Calculated properties

Task: estimate the BEEF-vdW result for Bi2O2Se(100) (C2/c) (8.3 Å thick film).
Answer: valence band maximum below the vacuum level 4.8 eV
As measured, Bi2O2Se (I4/mmm) has an ionisation energy of 5.1 eV (n-type, valence band level).